MnNbO$_{4}$ in I$\bar{4}$m2, (100) face, thickness t = 5.9 Å | PET-OMat-S (machine-learned potential) | surface energy 0.5 J/m²
Ba$_{3}$P$_{4}$ in Fdd2, (010) face, thickness t = 13.8 Å | DFT-PBE | surface energy 0.4 J/m²
palladium ditelluride (PdTe$_{2}$) in P$\bar{3}$m1, (11$\bar{2}$0) face, thickness t = 10.1 Å | DFT-PBE (remark: doubtful: it includes the strain energy of another functional's geometry) | surface energy 0.6 J/m²
delta-titanium mononitride, (001) face, thickness t = 12.8 Å | PBE+rVV10L (remark: doubtful: it includes the strain energy of another functional's geometry) | surface energy 1.6 J/m²
Ga$_{2}$CO in P3m1, (11$\bar{2}$0) face, thickness t = 5.0 Å | DFT (r2SCAN) (remark: doubtful: it includes the strain energy of another functional's geometry) | surface energy 1.4 J/m²
Cu$_{2}$InGaO$_{4}$ in P$\bar{3}$m1, (10$\bar{1}$0) face, thickness t = 8.2 Å | rSCAN (remark: doubtful: it includes the strain energy of another functional's geometry) | surface energy 0.8 J/m²
CoCu$_{2}$ in P$\bar{3}$m1, (0001) face, thickness t = 12.7 Å | PET-OMat-S (machine-learned potential) | surface energy 1.5 J/m²
demicheleite-(I) (bismuth sulfide iodide), (010) face, thickness t = 4.2 Å | MACE-MPA-0 (machine-learned potential) | surface energy 0.1 J/m²
CoNiB in Fmmm, (110) face, thickness t = 5.4 Å | MACE-MPA-0 (machine-learned potential) | surface energy 2.9 J/m²
PtNi$_{5}$ in Cmmm, (100) face, thickness t = 7.2 Å | SevenNet-l3i5 (machine-learned potential) | surface energy 2.2 J/m²
zinc-blende indium(III) nitride, (110) face, thickness t = 14.1 Å | DFT-PBEsol | surface energy 1.5 J/m²
L12 Fe$_{3}$Pt in Pm$\bar{3}$m, (111) face, thickness t = 8.5 Å | DFT-PBE (remark: doubtful: it includes the strain energy of another functional's geometry) | surface energy 2.1 J/m²
ZrCuSiAs in P4/nmm, (100) face, thickness t = 7.3 Å | PET-MAD-S 1.6 (machine-learned potential) | surface energy 1.7 J/m²
wurtzite AlN in P63mc, (10-10) surface, 13.5 Å film | TPSS (remark: doubtful: it includes the strain energy of another functional's geometry) | surface energy 2.2 J/m²
GaP in R-3m, (11-20) surface, 5.8 Å film | PET-OMAD-S (machine-learned potential) | surface energy 0.9 J/m² [lab value: GaP (zinc-blende, F-43m): surface energy = 1.9 J/m² ((110) face)]
KNaTe in Pnma, (001) face, thickness t = 4.7 Å | DFT-PBEsol (remark: doubtful: it includes the strain energy of another functional's geometry) | surface energy 0.2 J/m²
SnGeSeTe in P4mm, (110) face, thickness t = 8.9 Å | DFT-PBEsol | surface energy 0.3 J/m²
IrPd in P4/mmm, (110) face, thickness t = 5.8 Å | MACE-MPA-0 (machine-learned potential) | surface energy 2.1 J/m²
WMo$_{2}$ in Fmmm, (010) face, thickness t = 9.0 Å | MACE-MPA-0 (machine-learned potential) | surface energy 2.9 J/m²
Na2TeO3 in Pma2, (100) surface, 15.9 Å film | DFT-PBE | surface energy 0.3 J/m²
GeSnO4 in Cmmm, (010) surface, 13.3 Å film | rigid-ion Morse (force field) | surface energy 1.9 J/m²
TiTaRu$_{2}$ in P4/mmm, (110) face, thickness t = 6.5 Å | DFT-PBEsol | surface energy 2.6 J/m²
TiNbAlC in P63mc, (11-20) surface, 6.2 Å film | DFT (r2SCAN) (remark: doubtful: it includes the strain energy of another functional's geometry) | surface energy 2.6 J/m²
Hf3Co2Ge3 in Cmcm, (001) surface, 6.6 Å film | SevenNet-l3i5 (machine-learned potential) | surface energy 1.4 J/m²
CdPdO$_{2}$ in Pmna, (110) face, thickness t = 7.0 Å | DFT-PBEsol | surface energy 1.2 J/m²
TiCu$_{2}$Al in P4mm, (110) face, thickness t = 8.3 Å | PET-OMAD-S (machine-learned potential) | surface energy 1.7 J/m²
TiPdSi$_{2}$ in P2$_{1}$/m, (010) face, thickness t = 5.3 Å | BLYP (remark: doubtful: it includes the strain energy of another functional's geometry) | surface energy 0.9 J/m²
BSbO$_{4}$ in I$\bar{4}$, (100) face, thickness t = 12.0 Å | DFT (r2SCAN) | surface energy 1.2 J/m²
Al in Fm-3m, (111) surface, 20.9 Å film | SevenNet-0 (machine-learned potential) | surface energy 0.6 J/m² [lab value: Al (Fm-3m): mean surface energy = 0.98 J/m²]
B$_{4}$N$_{2}$AsP in R3m, (11$\bar{2}$0) face, thickness t = 5.9 Å | BLYP (remark: doubtful: it includes the strain energy of another functional's geometry) | surface energy -1.1 J/m²
YF3 in P-3m1, (10-10) surface, 13.6 Å film | DFT-PBE | surface energy 0.4 J/m²
cubic stannic oxide in Pa$\bar{3}$, (001) face, thickness t = 7.8 Å | rigid-ion Morse (force field) | surface energy 2.3 J/m²